{"compound": "Cu2NiPt", "space_group": "I4/mmm, #139", "system": "Zn_Ni defect, 1/8 substitution", "method": "DFT (PBEsol)", "density of states within about 0.4 eV of the Fermi level [states/eV per atom]": 1.190}
{"compound": "Cd3S4Se2Zn3", "space_group": "P1, #1", "method": "Stillinger-Weber (force field)", "elastic Debye temperature [K]": 315.0}
{"compound": "Ba4Mn3NiAs4N2", "space_group": "P1", "method": "MACE-MPA-0 (machine-learned potential)", "formation energy [eV/atom]": -0.7}
{"compound": "Rb2RhCo2S4", "space_group": "Fmmm", "system": "(110) surface, 9.8 Å film", "method": "HISS", "magnetic moment [μB/atom]": 0.4}
{"compound": "F7InSc2", "space_group": "Cmmm, #65", "method": "DFT (PBEsol)", "median energy of the optical transitions [eV]": 8.141}
{"compound": "Ge2Si3", "space_group": "C2/c, #15", "system": "(110)-oriented surface, hydrogen-terminated film, 9.3 Å thick", "method": "HSEsol", "electron affinity [eV]": 3.2}
{"compound": "AgLa2Mg4Pt", "space_group": "Amm2, #38", "system": "(010)-oriented surface, t_film = 6.6 Å", "method": "hybrid DFT (HSE06)", "density of states within about 0.2 eV of the Fermi level [states/eV per atom]": 0.538}
{"compound": "CMo2", "space_group": "Pnnm, #58", "system": "(010)-oriented surface, t_film = 10.4 Å", "method": "DFT (r2SCAN)", "mean distance to the nearest neighbour [Å]": 2.077, "distance between the film's outermost nuclei [Å]": 9.012, "shortest distance between two atoms [Å]": 2.020}
{"compound": "TiWP2", "space_group": "P-3m1", "method": "DFT (r2SCAN)", "lattice constant a [Å]": 3.236, "lattice constant c [Å]": 6.497}
{"compound": "KBiS2", "space_group": "P-3m1", "system": "(10-10) surface, 7.0 Å film", "method": "DFT (r2SCAN)", "ionization potential [eV]": 5.4}
{"compound": "In3Mg12Pt", "space_group": "P4/mmm, #123", "system": "neutral Pt_i defect, 32-atom host supercell", "method": "r2SCAN+D3(BJ)+SOC", "density of states within about 0.4 eV of the Fermi level [states/eV per atom]": 0.376}
{"compound": "MnTa", "space_group": "Pm-3m, #221", "system": "(110)-oriented surface, t_film = 8.6 Å", "method": "optPBE-vdW", "remark": "doubtful: it includes the strain energy of another functional's geometry", "surface energy [J/m2]": 3.0}
{"compound": "Al3Ga2In3P8", "space_group": "Pm, #6", "method": "hybrid DFT (HSE06)", "formation energy [eV/atom]": -0.5}
{"compound": "Cu2Ga3In3P4S4", "space_group": "I222, #23", "method": "PET-OMAD-S (machine-learned potential)", "formation energy [eV/atom]": -0.4}
{"compound": "pyrochlore O7Sc2Si2", "method": "DFT (r2SCAN)", "median energy of the optical transitions [eV]": 9.894}
{"compound": "GeK2MgS4", "space_group": "C2, #5", "system": "(100)-oriented surface, t_film = 3.5 Å", "method": "WC", "computed smallest direct gap [eV]": 2.306}
{"compound": "AlInPd2", "space_group": "P4/mmm, #123", "system": "(110)-oriented surface, t_film = 13.0 Å", "method": "r2SCAN+SOC", "computed band gap [eV]": 0.0}
{"compound": "C2IKN2", "space_group": "C2/m, #12", "system": "B_C defect, 1/8 substitution", "method": "B3LYP", "computed widest gap near the Fermi level [eV]": 4.382, "computed gap between filled and empty levels [eV]": 1.520, "net spin moment of the cell [μB]": 1, "largest spin moment on one atom [μB]": 0.343}
{"compound": "InGa3Al2As6", "space_group": "C2", "system": "(100) surface, 6.1 Å film", "method": "r2SCAN+D3(BJ)-ATM", "electron affinity [eV]": 4.8}
{"compound": "GeHf2O8Sn", "space_group": "I-4m2, #119", "method": "DFT-LDA", "computed band gap [eV]": 3.3}
{"compound": "Cu6MoO8", "space_group": "Pm-3, #200", "method": "DFT (r2SCAN)", "density of states within about 0.4 eV of the Fermi level [states/eV per atom]": 0.396, "spin polarisation near the Fermi level [%]": 7.83, "largest spin moment on one atom [μB]": 1.405}
{"compound": "PtS2Se4Sn2", "space_group": "C2/m, #12", "method": "PET-OMat-S+D3(BJ) (machine-learned potential)", "remark": "doubtful: it relaxed to a cell whose proportions differ from the given one's by over 8%", "shear modulus (Hill average) [GPa]": 25.34, "Young's modulus (Hill average) [GPa]": 63.53, "highest zone-centre vibration of the computed cell [cm⁻¹]": 304.6, "Poisson's ratio (Hill average)": 0.254}
{"compound": "CaIrGa3", "space_group": "I4mm", "system": "neutral Ga vacancy (5-fold site), 25-atom cell", "method": "HSE12", "density of states within about 0.4 eV of the Fermi level [states/eV per atom]": 0.364}
{"compound": "Cu4Ga3PtY2", "space_group": "P-4m2, #115", "system": "neutral Ga_Y defect, 30-atom host supercell", "method": "hybrid DFT (HSE06)", "density of states within about 0.4 eV of the Fermi level [states/eV per atom]": 0.383}
{"compound": "AgBiIn2Te2", "space_group": "I-4m2, #119", "method": "DFT-LDA", "computed band gap [eV]": 0.0}
{"compound": "Co2Ga2IrMn2Ni", "space_group": "P-4m2, #115", "method": "DFT (r2SCAN)", "lattice constant a [Å]": 4.124, "lattice constant c [Å]": 5.813}
{"compound": "GeSiTe2Y4", "space_group": "P2/m, #10", "system": "Se_Te defect (site 1 of 2), 1/8 substitution", "method": "hybrid DFT (HSE06)", "density of states within about 0.4 eV of the Fermi level [states/eV per atom]": 0.114}
{"compound": "BaSrAgBi", "space_group": "F-43m", "system": "(110) surface, 5.7 Å film", "method": "hybrid DFT (HSE06)", "surface energy [J/m2]": 0.4}
{"compound": "CdS2Te2Zn3", "space_group": "Pm, #6", "system": "neutral V_S defect (next to 2 Cd and 2 Zn), 32-atom host supercell", "method": "BLYP", "computed widest gap near the Fermi level [eV]": 0.837, "computed gap between filled and empty levels [eV]": 0.837}
{"compound": "HgBiAs", "space_group": "R3m", "system": "(11-20) surface, 8.0 Å film", "method": "HSE12s+SOC", "computed smallest direct gap [eV]": 1.046}
{"compound": "CoGaSn", "space_group": "Ima2, #46", "method": "PET-OMat-S (machine-learned potential)", "elastic Debye temperature [K]": 304.7}
{"compound": "Co5Ga6Ni", "system": "slab cut parallel to the (010) plane, ~12 Å slab cut parallel to the {110} planes of the cubic parent structure", "method": "DFT (PBEsol)", "work function [eV]": 4.9}